Calculated properties

- InBaAs(001) slab (Pnma, No. 62), t_film = 9.5 Å: r2SCAN+SOC DOS near E_F (about ±0.2 eV) 0.206 states/eV per atom
- Na3SbCo2O6(010) slab (C2/m, No. 12), t_film = 4.5 Å: HISS net magnetization 0.50 μB per atom
- PdNaKSe2(110) slab (Cmc21, No. 36), t_film = 10.7 Å: HISS VBM depth below vacuum 3.93 eV
- Y2CBr2 (R-3m, No. 166), 2D slab, 1L: LDA (VWN) electron effective mass 0.32 m_0